Ir1 O4 Ru1 in Cmmm, orthorhombic | DFT-r2SCAN | mean atomic volume: 10.5 Å³/atom
O12 Ti6 V1 in R-3, rhombohedral | DFT-r2SCAN | calculated density: 4.64 g/cm3 | formation energy ΔE_cp relative to the most competing phases: 41 meV atom⁻¹ | cohesive energy: 6.67 eV per atom | DOS at the Fermi level: 0.38 per eV per atom
Ga1 S3 Y1 in Ama2, orthorhombic | r2SCAN+rVV10 | calculated density: 3.34 g/cm3 | formation energy ΔE_cp relative to the most competing phases: 63 meV atom⁻¹ | cohesive energy: 4.89 eV per atom
Fe1 O8 P2 Sr1 Zn1 in P-1, triclinic | r2SCAN+U | calculated density: 4.25 g/cm3 | formation energy ΔE_cp relative to the most competing phases: 9 meV atom⁻¹
α-MnB2O4, temperature: 300 | DFT-HSE06 (remark: without scattering by spins) | maximum directional lattice thermal conductivity κ_lat at T = 300 K (BTE with HSE06 force constants): 3.41 W m⁻¹ K⁻¹ | average isotopically pure lattice thermal conductivity at 300 K (BTE, HSE06): 3.10 W m⁻¹ K⁻¹ | BTE-calculated a-axis lattice thermal conductivity κ_L at T = 300 K at the HSE06 level: 2.83 W m⁻¹ K⁻¹ | κ_ph,b (300 K, HSE06 BTE): 2.98 W m⁻¹ K⁻¹ | phonon thermal conductivity along c at 300 K from Boltzmann transport calculations with the HSE06 hybrid functional: 3.41 W m⁻¹ K⁻¹
P1 Sb1 Sn1 Zn1 in Cc, monoclinic | optB86b-vdW | total magnetic moment per atom: 0.00 Bohr magnetons per atom
La2 O1 Sc2 in P4/mmm, tetragonal | r2SCAN+rVV10 | mean atomic volume: 23.8 Å³/atom
(001)-oriented Ag4 Cd1 Ge2 S7 surface in Cc, monoclinic | r2SCAN+rVV10 | surface formation energy: 0.49 J m-2
CaV2O5 in Pmmn, double counting: following, kelvin: 600 | r2SCAN+DMFT at 600 K, paramagnetic | PM-state E_gap (DMFT): 1.2 eV | largest dynamically screened local magnetic moment along a single axis in the paramagnetic phase (DMFT): 0.99 μ_B | largest DMFT instantaneous local moment m_inst along the spin quantisation axis: 1.56 μ_B
SbTeSe4 in P2/m | r2SCAN+rVV10 | E_form: -0.09 eV per atom
Nb4ZnSi in P4/mcc, (101) surface | DFT-r2SCAN | E_vac − E_F: 4.02 eV
In2Te2S in Cc | DFT-r2SCAN | total magnetic moment per atom: 0.00 Bohr magnetons per atom
Ca1 Pt5 Si2 in I4/mmm, tetragonal | DFT-r2SCAN | E_form: -0.67 eV per atom
In3 Nd2 Zn2 in Cmcm, orthorhombic | DFT-r2SCAN | λ⟨ω²⟩: 42.8 meV² | logarithmic average phonon frequency ω_log in r2SCAN: 9.3 meV
Au12 Hg1 Sn6 in R-3, rhombohedral | r2SCAN+rVV10 | modulus of rigidity (G): 19 GPa | E-modulus: 54 GPa
Ca5 Ir6 O18 in Im-3, cubic | DFT-r2SCAN | compression modulus: 107 GPa